Simulation summary

| compound | symmetry | case | method | result |
|---|---|---|---|---|
| Ba$_{2}$OI$_{2}$ | Cmmm, #65 | +2% uniaxial strain along [010], other dimensions held | WC | E$_{strained}$ − E$_{unstrained}$ 1.497 meV/atom; longitudinal stress in uniaxial tension (+) or compression (−) 0.713 GPa |
| Mn$_{2}$PtCo | C2/m, #12 | at 7.5 GPa | PBEsol | calculated E$_{g}$ 0.00 eV |
| CuAl4 | Ccce | at 5 GPa | r²SCAN | DOS within ~0.2 eV of E$_{F}$ 0.287 states/eV per atom |
| VTiSi4 | Amm2 | - | AM05 | DOS within ~0.2 eV of E$_{F}$ 0.513 states/eV per atom |